Calculated properties

At the DD-RSH-CAM level, antisite zinc on the tellurium sublattice in Zn3BeTe4 in I-42m shows an E(-1/-2) - E_VBM of 2.16 eV and an E_CBM - E(-1/-2) of 0.98 eV.
According to r2SCAN with HSE06 band edges, a sulfur vacancy defect in Cu2MgSiSe3S in Cm (at the defect's most favorable μ limit) has an E_form at the VBM (q = +2) of 1.05 eV, an E_form at the VBM (q = +1) of 2.00 eV and an E_form at the VBM (q = 0) of 2.34 eV.